Computed values

formula  system  method  remark  result
V_O at the 180° (010) DW in polar o-phase HfO₂ (Pca2_1)  with the tetragonal pattern reversed and the polar layers in register, which is locally Pbca, at +1% biaxial strain across the polar axis, charge +2, defect at (0.25, 0.75, 0.25) of the non-polar parent's cell, 3-fold O site, one defect per 53 Å² of wall, wall moving with oxygen crossing the cation plane  r2SCAN+rVV10  not checked against measurements; uncorrected for its images' field, which can attract the wall  domain-wall step barrier through the defect, easier direction 1.006 eV; Ea for the wall step through the defect, harder direction 1.085 eV; Ea for domain-wall motion past the defect (overall, easy direction) 1.170 eV; overall DW propagation barrier across the defect site (harder direction) 1.170 eV
P dopant on the N sublattice at the (21-30)-plane 180° domain wall in wurtzite GaN  an IDB* with a kink every 2½ cells, whose step moves those kinks, charge 0, one defect per 87 Å² of wall  HSE06 on r2SCAN+rVV10 geometries  not checked against measurements  domain-wall step barrier through the defect, easier direction 1.002 eV; Ea for the wall step through the defect, harder direction 1.010 eV; Ea for domain-wall motion past the defect (overall, easy direction) 1.309 eV; overall DW propagation barrier across the defect site (harder direction) 1.339 eV; pristine-wall migration barrier for the same area of wall 1.137 eV
Pb on the Ba site at the 180° ferroelectric domain wall on the (100) plane in tetragonal BaTiO₃  with a and b clamped to SrTiO3, charge 0, defect at (0, 0, 0) of the non-polar parent's cell, one defect per 65 Å² of wall, wall moving held flat  LDA on r2SCAN+rVV10 geometries  not checked against measurements; the defect partly reverses its neighbours; may not be converged with the cell's length  domain-wall step barrier through the defect, easier direction 0.312 eV; Ea for the wall step through the defect, harder direction 0.457 eV; Ea for domain-wall motion past the defect (overall, easy direction) 0.457 eV; overall DW propagation barrier across the defect site (harder direction) 0.458 eV
substitutional scandium at the Hf site in the 180° polarization domain wall lying on (010) in Pca2_1 HfO₂  with the tetragonal pattern kept and the polar layers in register, charge -1, defect at (0, 0, 0) of the non-polar parent's cell, one defect per 53 Å² of wall, wall moving with oxygen staying in its cation tetrahedron  LDA on r2SCAN+rVV10 geometries  not checked against measurements; uncorrected for its images' field, which can attract the wall; may be far too low, as this method favours a form midway through the step  domain-wall step barrier through the defect, easier direction 0.149 eV; Ea for the wall step through the defect, harder direction 0.255 eV
Fe in place of Ti paired with a vacancy of O at the 180° domain wall on (100) in tetragonal BaTiO3  with a and b clamped to SrTiO3, charge +1, defect at (0.5, 0.5, 0.5) and (0, 0.5, 0.5) of the non-polar parent's cell, one defect per 65 Å² of wall, wall moving held flat  r2SCAN+rVV10  not checked against measurements; uncorrected for its images' field, which can attract the wall  domain-wall step barrier through the defect, easier direction 0.179 eV; Ea for the wall step through the defect, harder direction 0.209 eV; Ea for domain-wall motion past the defect (overall, easy direction) 0.361 eV; overall DW propagation barrier across the defect site (harder direction) 0.370 eV
V_O at the 180° (010) DW in polar o-phase ZrO₂ (Pca2_1)  with the tetragonal pattern kept and the polar layers in register, charge 0, defect at (0.25, 0.25, 0.25) of the non-polar parent's cell, 4-fold O site, one defect per 54 Å² of wall, wall moving with oxygen staying in its cation tetrahedron  HSE06 on r2SCAN+rVV10 geometries  not checked against measurements  domain-wall step barrier through the defect, easier direction 0.147 eV; Ea for the wall step through the defect, harder direction 0.147 eV; Ea for domain-wall motion past the defect (overall, easy direction) 0.179 eV; overall DW propagation barrier across the defect site (harder direction) 0.182 eV; pristine-wall migration barrier for the same area of wall 0.041 eV